DFT results

Crystal  Case  Method  Remark  ¹⁷O NMR quadrupolar coupling parameter C_Q [MHz]
InGaZnO4 (amorphous)  O atom (bonded to 2 Ga and 1 Zn; 3.70 Å from the defect) at interstitial H (charge +1; as a hydroxyl; nearest metals In at 2.4 Å, Zn at 2.5 Å, Zn at 2.6 Å, In at 2.6 Å and Ga at 2.7 Å)  LAK on r2SCAN geometries  such values missed their lab check; a learned potential made the glass  3.79